Calculated properties

[HSE06 on r²SCAN geometries] amorphous gallium-zinc oxide (1:2 Ga:Zn), Ga atom (with a share of the trapped electrons; neighbours O at 1.87, 1.91 and 1.93 Å; nearest metal Zn at 2.51 Å; 1.66 Å from the defect) at an O vacancy (charge 0; the missing O was bonded to 1 Ga and 3 Zn; nearest metals Zn at 1.4 Å, Ga at 1.7 Å, Zn at 1.9 Å, Zn at 2.4 Å and Zn at 3.4 Å) (remark: such values missed their lab check; a learned potential made the glass): ⁷¹Ga C_Q = -16.3 MHz, quadrupolar asymmetry parameter ηQ = 0.51
[r2SCAN meta-GGA] amorphous In-Ga-Zn-O (In:Ga:Zn = 5:1:3), In atom (bonded to 5 O; 3.28 Å from the defect) at an O vacancy (charge 0; the missing O was bonded to 2 In, 1 Ga and 1 Zn; nearest metals In at 1.7 Å, In at 1.9 Å, Zn at 2.6 Å, Ga at 3.2 Å and Ga at 3.3 Å) (remark: such values missed their lab check, which had only other elements; a learned potential made the glass): ¹¹⁵In quadrupole coupling C_Q (eQV_zz/h) = 204 MHz, quadrupolar asymmetry parameter ηQ = 0.45
[r²SCAN on HSE06 geometries] HfO₂ (hafnium oxide) (space group Pca2₁), V_O-Zr_Hf complex, charge +1, spin 1/2, on the O site with 3 Hf at a mean 2.10 Å, about C1 symmetry, nucleus: Hf with 7 O at 2.04 to 2.26 Å, 6.43 Å from the atom with the most spin (remark: the electron may be partly the host's own; the isotropic part lacks core polarization): ¹⁷⁷Hf Fermi contact hyperfine interaction = 15.6 MHz, axial part (A∥ − A_iso)/2 of the ¹⁷⁷Hf hyperfine tensor = 0.57 MHz
[transition-state theory on RPBE with PBEsol's prefactor] single Co adatom on Ru(0001) with Ge in a quarter of its top layer (remark: not checked against measurements; the added element's arrangement is assumed; the prefactor is assumed, and may be tenfold off): Γex per path for adatom exchange with a surface atom at 25 °C = 61 s⁻¹, Γex per path for adatom exchange with a surface atom at 100 °C = 8800 s⁻¹, Γex per path for adatom exchange with a surface atom at 250 °C = 2.5e+06 s⁻¹, Γex per path for adatom exchange with a surface atom at 400 °C = 5.9e+07 s⁻¹
[DFT-LDA] a 6-layer stack of WSe2 in AbA BcB AbA CaC BcB CaC stacking, sites lettered from the bottom, anions in capitals (remark: not checked against measurements): distance between neighboring atomic planes at the interface of layers 1 and 2 from the bottom = 3.076 Å, distance between neighboring atomic planes at the interface of layers 2 and 3 from the bottom = 3.086 Å, distance between neighboring atomic planes at the interface of layers 3 and 4 from the bottom = 3.088 Å, distance between neighboring atomic planes at the interface of layers 4 and 5 from the bottom = 3.087 Å, distance between neighboring atomic planes at the interface of layers 5 and 6 from the bottom = 3.078 Å
[rev-vdW-DF2] Ir(111) covered by a quarter monolayer of fcc-hollow O in a (2×2) structure, band of the C-C stretch of CH bonded to two C and Ru (the lower in wavenumber of 2 such; 2 modes per cell) at the reacting site after the step RuCp2 → C10H9Ru* + H* (RuCp2 dissociates at a C-H bond of a ring), cell area 1.0 nm² (remark: not checked against measurements; the product may have lower forms): IR intensity per cell with the field normal to the surface = 0.5 km/mol
[r²SCAN ΔSCF] amorphous In-Ga-Zn-O (In:Ga:Zn = 1:3:2), In atom (with a share of the trapped electrons; neighbours O at 2.15, 2.20, 2.31 and 2.61 Å; nearest metal In at 2.87 Å; 5.34 Å from the defect) at interstitial H (charge -1; as a hydroxyl; nearest metals Ga at 2.4 Å, Zn at 2.5 Å, In at 2.6 Å, Zn at 2.8 Å and Zn at 2.8 Å) (remark: not checked against measurements; a learned potential made the glass; metals trap two of the electrons, and in HSE06 such forms are almost never as stable as charge +1; without the cell's charged background, about 0.2 eV higher per unit of positive charge): In 3d XPS binding energy shift vs. the mean over In atoms in the defect-free film = -0.03 eV
[TASK on r²SCAN geometries] wurtzite-structure CdS (P6₃mc) with an Al concentration of 1.2×10²¹ cm⁻³, i.e. 6.25% of the Cd replaced, ordered doping with neutral centers, lattice parameters constrained to undoped r2SCAN+rVV10 values, excluding spin-orbit coupling (remark: not checked against measurements): rms electron–impurity matrix element times supercell volume at momentum transfer 0.47 Å⁻¹, 0.85 eV from the band edge = 80 eV Å³
[r²SCAN with half a core hole] amorphous gallium-zinc oxide (2:1 Ga:Zn), O atom (of a hydroxyl; neighbours Zn at 1.91 Å (which has 4 O), Ga at 2.03 Å (5 O); H at 0.974 Å; 0.97 Å from the defect) at interstitial H (charge +1; as a hydroxyl; nearest metals Zn at 2.4 Å, Zn at 2.5 Å, Ga at 2.6 Å, Zn at 2.7 Å and Ga at 3.0 Å), smeared by 1 eV, energy axis anchored to the peak position measured for ZnO (remark: such values missed their lab check; a learned potential made the glass; includes a lasting rearrangement of the glass): O K-edge absorption onset at a cross section of 0.25 Mb = 533.68 eV, absorption-weighted mean photon energy ⟨E⟩ at the O K edge from 528 to 548 eV = 540.06 eV, O K-edge XAS peak position (only peak) = 538.8 eV
[PBE0-D4//rev-vdW-DF2] the sublimation 1/2 Ga2(C12H26N2O2)2(Me)2(s) → GaC13H29N2O2(g) (C12H26N2O2 has SMILES CN(C)CCN(CC(C)(C)[O-])CC(C)(C)[O-]), molecular crystal, space group P21/c, 2 formula units per primitive cell, hypothetical packing copied from the Al analogue (remark: the same calculation in rev-vdW-DF2 missed its lab check on differences between like compounds): electronic sublimation energy (no vibrational corrections) = 139.7 kJ mol⁻¹, enthalpy of sublimation at 298 K, estimated as the static sublimation energy minus 2RT = 134.7 kJ mol⁻¹
[ωB97M-V/C-PCM//B3LYP-D4] SiF₃–N(CH₃)SiH₃ + H₃O⁺(aq) (Si–N acid hydrolysis, SiCN cluster model), 1 M etchant, 3 more waters treated explicitly, associative channel (remark: this method missed its lab check; the change with temperature is unreliable; ωB97M-V's Si-N barriers are far below those from measured etch rates): per-bond log10 TST rate (rate in s⁻¹) for 1 M etchant at T = 80 °C = 0.2, per-bond log10 TST rate (rate in s⁻¹) for 1 M etchant at T = 160 °C = 0.6
[harmonic transition-state theory on RPBE//rev-vdW-DF2] Si₃H₈* → SiH₃SiHSiH₃* + H* on Si-terminated IrSi(011) (b < a < c) with 7.6 Si nm⁻² preadsorbed, surface cell area 1.57 nm²: log10(k_rev/s⁻¹) at 300 °C, per site at unit coverages = 2.2, log10 γ at 300 °C, γ = reaction probability per gas-surface collision = -9.9
[r²SCAN with semicore states] amorphous indium-gallium oxide (1:5 In:Ga), O atom (bonded to 1 In and 2 Ga at 1.81 to 2.14 Å), melt-quench model no. 3, without defects (remark: such values missed their lab check; a learned potential made the glass): ¹⁷O quadrupolar coupling constant C_Q = 4.87 MHz
[HISS] a Si dangling bond (backed by two Si and one O) with B in place of the Si near the interface of HfSiO4 on Si(001), 0.7 Å into the Si from interface 1, the upper (001) face of Si against HfSiO4 (remark: one site in one model; shallow levels aren't counted; a nearby site is lower; a lower state of another sort isn't counted; includes a wider rearrangement of the stack; the carrier is trapped on other atoms nearby): equilibrium trap charge state with EF at Ev of Si = 1 e, stable charge q with the Fermi energy at the bottom of the Si conduction band = 0.00 e
[DFT (PBEsol)] Al₃Sc (scandium trialuminide) (space group Pm3̄m), randomly distributed substitutional Rh on Al sites, 2.9 defects per 100 lattice sites, i.e. 4% of the Al sublattice: typical dNN(Rh–Rh) = 5.18 Å, typical nearest-neighbor distance from Rh to Sc = 2.90 Å, typical nearest-neighbor distance from Rh to Al = 2.73 Å, typical dNN(Sc–Sc) = 4.03 Å, typical nearest-neighbor distance from Sc to Al = 2.86 Å, typical dNN(Al–Al) = 2.86 Å
[ωB97X-D3(BJ)] entrance-channel complex of the gas-phase Sc(OH)Cl₂ + H₂O → Sc(OH)₂Cl + HCl protolysis, spin multiplicity 1: Sc-Cl internuclear distance for the bond broken in going from reactants to products = 2.33 Å, Mayer bond order of the Sc–Cl bond broken in the reaction = 0.94, H-O internuclear distance for the bond broken in going from reactants to products = 0.97 Å, Mayer bond order of the H–O bond broken in the reaction = 0.94, r(Sc–O) for the bond made in the reaction = 2.21 Å, MBO of the Sc–O bond that forms in the reaction = 0.35
[PBEsol on r²SCAN geometries] Mo₂C (dimolybdenum carbide) (space group Pbcn), chromium diffusion via vacancies, Mo-site substitution plus Mo vacancy, a < c < b cell convention (remark: not checked against measurements): impurity–vacancy binding energy (positive if attractive) = 0.14 eV
[binary-encounter-Bethe (BEB) theory on G0W0 levels//ωB97X-D3(BJ)] gaseous As(OMe)3, name: trimethoxyarsine (remark: not checked against measurements): electron energy at which the ionization cross section peaks = 80 eV
[r²SCAN with semicore states] amorphous In-Ga-Zn-O (In:Ga:Zn = 10:1:1), O atom (bonded to 3 In and 1 Zn at 2.07 to 2.27 Å), melt-quench model no. 7, without defects (remark: such values missed their lab check; a learned potential made the glass): ¹⁷O quadrupolar coupling constant C_Q = 3.03 MHz
[LDA on rescaled PBEsol geometries] Ni (nickel) (space group Fm3̄m), [010] step on the (100) surface, no reconstruction, monolayer-high, from the (501) vicinal surface with 8.7 Å wide terraces (remark: the same calculation in r2SCAN+rVV10 missed its lab check): E_step per period along the step = 426 meV, step energy per unit length = 124.4 meV/Å
[HSE06 on r²SCAN+rVV10 geometries] osmium-doped 2H-MoS₂ (P63/mmc) at a doping level of 7.7×10²⁰ atoms/cm³ (4.17% Mo-site substitution), layered bulk, q = 0 dopants in a periodic supercell, cell fixed at the host r2SCAN+rVV10 lattice, dopant site mm2, spin-orbit coupling not included (remark: not checked against measurements; the valence band edge is ill-defined): doping-induced shift of the lowest sublevel of the split valence band edge = -0.102 eV, weight of the lowest split VBM level in the spectral function = 76 %, shift of the second-lowest VBM sublevel (doped − undoped) = 0.133 eV, VBM spectral weight (second split component from the bottom) = 21 %
[rev-vdW-DF2] Cl-loss step SiClN(C(CH₃)(NCH₃))(CH₃)* → SiN(C(CH₃)(NCH₃))(CH₃)* + Cl* on the mixed Ni/Si-terminated NiSi(010) slab (axes b < a < c): r(Si···Cl) of the scissile bond in the transition structure = 2.45 Å, TS imaginary mode frequency with a frozen slab (absolute value) = 89 cm^-1, net adsorbate charge at the transition state from Bader analysis = -0.55 e, ΔZPE‡ (forward) = 0.02 eV
[r²SCAN on HSE06 geometries] hexagonal lanthanum oxide, Si_La-N_O complex, charge -1, spin 1/2, on the O site with 4 La at a mean 2.39 Å, about C1 symmetry, nucleus: Si with 3 O at 1.67 to 1.71 Å, 1 N at 1.70 Å and 1 La at 3.16 Å, part of the defect, 3.92 Å from the atom with the most spin (remark: this charge is never the stable one; the cell is far too small for this state; the isotropic part lacks core polarization): Si-29 contact hyperfine constant = -13.9 MHz, anisotropic ²⁹Si hyperfine constant b (A∥ = a + 2b) = -0.43 MHz
[HSE06 on r²SCAN geometries] amorphous indium-gallium oxide (1:2 In:Ga), In atom (bonded to 7 O; 3.02 Å from the defect) at interstitial H (charge -1; as a hydroxyl; nearest metals Ga at 2.3 Å, Ga at 2.5 Å, In at 2.5 Å, Ga at 2.9 Å and In at 3.0 Å) (remark: such values missed their lab check, which had only other elements; a learned potential made the glass; metals trap two of the electrons, and in HSE06 such forms are almost never as stable as charge +1; includes a lasting rearrangement of the glass): ¹¹⁵In quadrupole coupling C_Q (eQV_zz/h) = 254 MHz